DFT results

Hf₃Al (space group Pm-3n)
functional: DFT-LDA
average DOS within approximately ±0.2 eV of the Fermi level: 0.984 states/eV per atom

Ti₃Fe₂Pd (space group P4/mmm), under biaxial strain of +1% in the (001) plane
functional: GGA-PBEsol
atomic volume: 13 A^3/atom

CoAg₇ (space group I4/mmm)
functional: GGA-PBEsol
polycrystalline transverse sound velocity: 1.956 km s⁻¹
θ_D^el: 259.9 K

Pt₃Ag₅ (space group Cmmm)
functional: EAM (force field)
bulk modulus K: 146 GPa

polar orthorhombic zirconium oxide
functional: GGA-PBEsol
remark: doubtful
average electron effective mass: 1.91 m₀

VSb₃Se₈ (space group R-3m)
functional: DFT-LDA
net spin moment: 0.1 Bohr magnetons per atom

Nb₂AuC (space group P6₃/mmc), under biaxial strain of +2% in the (11-20) plane
functional: r²SCAN
out-of-plane strain ε_⊥ for the (11-20) orientation: -1.761 %

MgIn₂Se₄ (magnesium indium selenide) (space group I-4)
functional: PET-OMat-S+D3(BJ) (machine-learned potential)
atomic volume: 28 A^3/atom